First-principles data

Calculations on one adsorbed Cu atom at a B-type step (triangular microfacet) of Cu(111) with an alternating Cu–Sb step edge with r2SCAN+rVV10 (remark: the adatom is metastable, as it's lower once it enters or rearranges the surface; the added element's arrangement is assumed) yield an energy at the step's foot relative to the terrace of -0.487 eV.